Computed values

DFT-r2SCAN predicts that Ni7Al2Sn2 in P-6m2 has a density of states within about 0.4 eV of the Fermi level of 0.525 states/eV per atom.

DFT (LDA) gives CuFeSeTe in Pmm2 (-0.8% biaxial strain in the (001) plane) (remark: doubtful) a density of states within about 0.4 eV of the Fermi level of 0.415 states/eV per atom.

DFT-PBEsol gives NbV3O8 in Cmmm a density of states within about 0.4 eV of the Fermi level of 0.444 states/eV per atom, a spin polarisation near the Fermi level of 90.13 % and a largest spin moment on one atom of 1.310 μB.

DFT-PBEsol predicts that Pt$_{3}$NiCu$_{8}$ in Pmmm, No. 47 (+1.5% strain along the [100] axis, no transverse cell relaxation) has a density of states within about 0.4 eV of the Fermi level of 0.613 states/eV per atom, an energy relative to the unstrained cell of 1.885 meV/atom and a uniaxial stress, positive in tension of 3.575 GPa.

WC predicts that CaZrRh$_{2}$In$_{10}$ in Pmmm, No. 47 (uniaxial strain ε = -1.2% along [001]) has a density of states within about 0.4 eV of the Fermi level of 0.418 states/eV per atom.

DFT-PBEsol predicts that Mg$_{4}$VN$_{4}$ in P-43m, No. 215 (spin-paired calculation) (remark: doubtful) has a density of states within about 0.4 eV of the Fermi level of 0.418 states/eV per atom.

DFT-PBE predicts that MnCoGa2 in I4/mmm (-1.5% uniaxial strain along [001]) has a density of states within about 0.4 eV of the Fermi level of 0.686 states/eV per atom and a largest spin moment on one atom of 2.623 μB.

DFT-r2SCAN gives FePt$_{3}$ in P4/mmm, No. 123 (external pressure of 4.5 GPa) a density of states within about 0.4 eV of the Fermi level of 0.694 states/eV per atom and a largest spin moment on one atom of 3.512 μB. Measurements on FePt3 (phase not stated) at ambient pressure find an ordered moment of 3.3 μB (for Fe).

BLYP gives CoPd$_{3}$Si$_{8}$ in R-3m, No. 166 a density of states within about 0.4 eV of the Fermi level of 0.275 states/eV per atom.

DFT-PBEsol gives HfTi$_{3}$N$_{2}$ in Pmn2$_{1}$, No. 31 a density of states within about 0.4 eV of the Fermi level of 0.507 states/eV per atom.

DFT-r2SCAN predicts that LuCu$_{4}$Al$_{8}$ in I4/mmm, No. 139 (+0.5% isotropic strain within the (001) plane) has a density of states within about 0.4 eV of the Fermi level of 0.243 states/eV per atom, an energy relative to the unstrained cell of 0.474 meV/atom and a mean in-plane stress, positive in tension of 1.264 GPa.

DFT-PBEsol gives PdNi$_{7}$Ge$_{7}$Si in Pm, No. 6 (-0.8% isotropic strain within the (001) plane) a density of states within about 0.4 eV of the Fermi level of 0.353 states/eV per atom.